DFT results

r2SCAN+rVV10 gives the reaction Si-Si + H2 → Si-H + H-Si of one molecule with one Si-Si bond in silicon-rich hydrogenated amorphous silicon nitride (SiN:H) with 13% H (modelled as Si52N56H16) (at one 2.37 Å bond picked as typical, with the attacked Si bonded to 2 N and 2 Si, and the leaving Si to 1 H, 2 N and 1 Si at angles of 100°, 114° and 119° to the bond, with the molecule beside it, before it reacts) (remark: the glass is a bond-switching model) an attacked silicon to leaving silicon distance of 2.37 Å, a distance of the molecule's attacking hydrogen atom from the attacked silicon atom of 5.49 Å, an interatomic distance between the reacting molecule's attacking H and the migrating H of 0.75 Å and a d(Si_leaving–H_transferred) of 5.19 Å.